formula	symmetry	functional	mean ε2 of the transitions between bands from 800 to 2500 nm	mean absorption of a small sphere in water from 700 to 1350 nm [μm² per μm³]	mean absorption of a small sphere in water from 400 to 700 nm [μm² per μm³]
Mg5Ga3	P63/mcm	r2SCAN meta-GGA	60.3	2.5	8.8